Formula, Symmetry, Case, Functional, Remark, Result, measured
wurtzite magnesium selenide, -, "Rh at the Mg position, sublattice concentration 1/24", GGA-PBEsol, doubtful, computed maximum bandgap in the neighbourhood of the Fermi energy 0.743 eV, "undoped MgSe (zinc blende, F-43m): band gap = 4.05 eV (300 K)"
MnS2, P-3m1, "sheet, 2 layers", LDA, -, magnetic moment per atom 0.79 μB per atom, -
CaMnIrO4, P2/m, -, vdW-DF-cx, -, volume per atom 12.2 Å^3/atom, -
orthorhombic K2NbO6Ta, Imm2, "neutral O vacancy (site 1 of 3), calculated in a cell of 30 atoms", LDA, "doubtful: the moment doesn't fit the electron count, so bands are partly filled on this k-mesh", total spin moment per cell 0.586 μB; maximum atom-resolved spin moment 0.138 μB, -
triclinic silver metavanadate, P1, "Hg at the Ag position (site 2 of 4), sublattice concentration 1/8", r²SCAN, -, substitutional energy 0.82 eV, -
hexagonal AuInZr, P-62m, -, HSE, -, computed band-gap energy 0.00 eV, -
monoclinic In6S2Se3Te, Cm, "atomically thin sheet, 1L nanosheet", rVV10, doubtful, electron affinity 4.65 eV, -
triclinic AuF12Sb2, P-1, "neutral interstitial Cu atom, pure-element reservoirs, 30-atom supercell", rVV10, "doubtful: a missing or small moment may come from starting with too little spin, or none", defect formation enthalpy ΔHf -0.86 eV, -
orthorhombic Cu2O4SnZn, Pmm2, "In at the Cu position (site 1 of 2), sublattice concentration 1/8", LDA, "doubtful: the cells may differ in a second way, such as a distortion that only some of them made, so their differences needn't come from the stated change", average DOS within approximately ±0.4 eV of the Fermi level 0.388 states/eV per atom, -
orthorhombic AlCuSTe, I212121, "Ge at the Al position, sublattice concentration 1/8", HSE, doubtful: it includes the strain energy of another functional's geometry, substitutional energy 2.57 eV, -
cubic CrNb, Pm-3m, "neutral Nb vacancy, calculated in a cell of 32 atoms", r2SCAN+rVV10, -, average DOS within approximately ±0.4 eV of the Fermi level 1.087 states/eV per atom, -
F8HfSn2, -, "neutral F vacancy (site 3 of 3) in a sheet, calculated in a cell of 33 atoms", HISS, doubtful, VBM depth below vacuum 4.95 eV, -
hexagonal Bi2Ge3O9, P63/m, "Si at the Ge position, sublattice concentration 1/6", HSE, doubtful: it includes the strain energy of another functional's geometry, substitutional energy -3.63 eV, -
rhombohedral CuPt2Zn(11-20) surface, R-3m, film thickness 8.3 Å, v2-sregTM, -, average DOS within approximately ±0.2 eV of the Fermi level 0.534 states/eV per atom, -
cubic GaRu2V, Fm-3m, "neutral Ga-on-vanadium antisite defect, calculated in a cell of 32 atoms", GGA-PBEsol, -, average DOS within approximately ±0.4 eV of the Fermi level 0.412 states/eV per atom, -
monoclinic CsFS2Th(100) surface, P21/m, film thickness 7.9 Å, SOGGA, -, electron affinity 2.12 eV, -
monoclinic Au3Sn4(100) surface, C2/m, film thickness 7.5 Å, WC, -, computed band-gap energy 0.00 eV, -
B4N3P, Amm2, "C substituting for P, 1 in 8", MACE-MPA-0 (machine-learned potential), -, substitutional energy -2.17 eV, -
trigonal Co8NbTa2W, P3m1, "neutral Co vacancy (site 4 of 4), calculated in a cell of 36 atoms", HSE, -, average DOS within approximately ±0.4 eV of the Fermi level 0.451 states/eV per atom; spin polarization around the Fermi energy 7.35 %; total spin moment per cell 51.44 μB; maximum atom-resolved spin moment 2.193 μB, -
triclinic Mg7N12P4Re, P1, pair arrangement: intermediate, PBEsol0, -, computed maximum bandgap in the neighbourhood of the Fermi energy 2.751 eV; computed energy separation between the highest filled and lowest empty states 2.751 eV, -
tetragonal Au2InSb, P4/mmm, -, PBEsol+D3(BJ), -, average DOS within approximately ±0.2 eV of the Fermi level 0.406 states/eV per atom; mean Fermi velocity ⟨vF⟩ 10.48 10⁵ m/s, -
Li4BaAs2, R-3m, -, DSH, -, computed maximum bandgap in the neighbourhood of the Fermi energy 1.500 eV; computed energy separation between the highest filled and lowest empty states 1.500 eV, -
tetragonal ordered AlAs0.5Sb0.5, I-42d, -, GAM, -, elastic constant C13 35.23 GPa; elastic constant C33 84.78 GPa; elastic constant C44 43.63 GPa; Poisson's ratio (Hill) 0.225; empirical-model Hv 5.274 GPa, -
beta-Cl3CrRb, -, -, AM05, not the ground state, maximum atom-resolved spin moment 3.843 μB, -
orthorhombic AlCo3NbRh3, Amm2, -, r2SCAN+rVV10, -, computed band-gap energy 0.00 eV, -
monoclinic GeSc5Te5(100) surface, C2/m, film thickness 18.1 Å, r²SCAN, -, ⟨dNN⟩ 2.795 Å; distance between the top and bottom atomic planes of the slab 16.84 Å; smallest interatomic separation 2.610 Å, -
monoclinic AlAsGa2In3N5, Cm, -, BLYP, doubtful: it includes the strain energy of another functional's geometry, alloy formation enthalpy from the Cm parent compounds In3Ga3N5As and In3Al3N5As -3.500 meV atom⁻¹, -
tetragonal Rh5SiZn4(110) surface, P4/mmm, film thickness 8.3 Å, r²SCAN, -, ⟨dNN⟩ 2.513 Å; distance between the top and bottom atomic planes of the slab 6.433 Å; smallest interatomic separation 2.394 Å, -
BiLaO4, -, "(001) surface slab, roughly 10 angstroms thick, using the ordered phase's crystallographic axes, outermost oxygen atoms replaced by selenium", r²SCAN, -, VBM depth below vacuum 5.94 eV, -
orthorhombic AuCTi3, Cmcm, -, r2SCAN+SOC, -, average DOS within approximately ±0.4 eV of the Fermi level 0.692 states/eV per atom, -
tetragonal AsYZr, I4/mmm, "neutral interstitial Y, pure-element reservoirs, 30-atom supercell", HSE, doubtful: it includes the strain energy of another functional's geometry, defect formation enthalpy ΔHf 5.02 eV, -
Hf3TiS8, R-3m, "sheet, 1 layer", HSEsol+SOC, -, electron affinity 5.33 eV, -